[DFT-PBEsol] Pb2CdS2Se (space group I4/mmm), Bi substituting for Pb, 1 in 10: ΔE_sub = 0.66 eV
[r²SCAN+rVV10] silver zinc aluminum oxide (AgZn2AlO4) (space group I-42m), Pb_{Al} center, 1 out of 4: ΔE_sub = 6.71 eV
[MACE-MPA-0 (machine-learned potential)] manganese tungsten nitride (MnWN2) (space group P63/mmc), Cr_{W} center, 1 out of 8: ΔE_sub = 0.30 eV
[DFT (r2SCAN)] Sr2Rh2Ga3 intermetallic (space group C2/m), Pd_{Rh} center, 1 out of 8 (remark: doubtful: the cells may differ in a second way, such as a distortion that only some of them made, so their differences needn't come from the stated change): ΔE_sub = -0.15 eV
[MACE-MPA-0 (machine-learned potential)] Cu3Au-type Cu3Pd, In_{Cu} center, 1 out of 24: ΔE_sub = -0.33 eV
[r²SCAN+rVV10] RbBC4N4 (space group I41/a), Ge substituting for B, 1 in 4 (remark: doubtful: the cell's symmetry or starting geometry may have kept it from a lower structure): ΔE_sub = 4.55 eV
[hybrid DFT (HSE06)] strontium palladium phosphide (SrPdP) (space group P213), In_{Pd} center, 1 out of 8: ΔE_sub = 1.91 eV
[r²SCAN+D3(BJ)+SOC] infinite-layer CaCuO2, Zr_{Ca} center, 1 out of 8 (remark: doubtful: it includes the strain energy of another functional's geometry): ΔE_sub = -1.69 eV